Calculated properties

[PET-MAD-S 1.6 (machine-learned potential)] LiAgAl2S4 in #82: stiffness matrix element C44 = 30.73 GPa, Poisson's ratio (Voigt–Reuss–Hill average) = 0.322, polycrystalline longitudinal elastic wave velocity vl = 5.291 km s⁻¹, vt (polycrystal) = 2.709 km s⁻¹, ΘD (elastic) = 329.6 K
[GGA-PBEsol] Zr4PdPt3Ge4 in #215: stiffness matrix element C44 = 77.72 GPa, Poisson's ratio (Voigt–Reuss–Hill average) = 0.320, polycrystalline longitudinal elastic wave velocity vl = 4.953 km s⁻¹, vt (polycrystal) = 2.550 km s⁻¹, ΘD (elastic) = 317.8 K
[GGA-PBEsol] ordered Hf0.5Zr1.5CAs in #156: stiffness matrix element C44 = 148.3 GPa, Poisson's ratio (Voigt–Reuss–Hill average) = 0.284, polycrystalline longitudinal elastic wave velocity vl = 5.957 km s⁻¹, vt (polycrystal) = 3.270 km s⁻¹, ΘD (elastic) = 431.9 K
[MACE-MPA-0+D3(BJ) (machine-learned potential)] ScZnPO in #166: stiffness matrix element C44 = 53.57 GPa, Poisson's ratio (Voigt–Reuss–Hill average) = 0.305, polycrystalline longitudinal elastic wave velocity vl = 6.519 km s⁻¹, vt (polycrystal) = 3.451 km s⁻¹, ΘD (elastic) = 471.8 K